Computed values

DFT (PBEsol) gives the point defect Ni<sub>i</sub> in zinc-blende InP (No. 216) (q = +1, 1 unpaired spin) (remark: its small supercell probably lowers the symmetry; from a small supercell, whose images affect the defect strongly) a nearest-neighbor Ni–P distance of 2.27 angstrom, a Ni–P distance to the 2nd nearest P atom of 2.31 angstrom, a separation between nickel and its 3rd closest neighbouring phosphorus atom of 2.35 angstrom, a nearest-neighbor Ni–In distance of 2.66 angstrom and a Ni–In distance (2nd to 3rd nearest In atoms) of 2.72 angstrom.